Simulation summary

Calculations on β-PbO2 [P42/mnm] (at 3 GPa) with r2SCAN yield a calculated band gap of 0.00 eV. When PbO2 (β, P42/mnm) at ambient pressure is measured, the optical gap is 1.7 eV.